DFT results

Within r2SCAN+rVV10, the etch step (*O)SiF3 + HF(g) + HF(g) → *OH + HF(g) + SiF4(g) (HF breaking the last Si-O back bond, with a second HF as the proton's relay; once the site has reacted with 1 HF) on F/SiO$_2$(0001) (α-quartz, F coverage 9.7 nm⁻²) (1.44 nm² cell) (remark: the saddle covers only a later part of the step; charges from the smooth valence density) is found to have a Bader charge of the reacting O atom at the transition state of -1.59 e and a Bader charge of the reacting Si atom at the transition state of 3.31 e.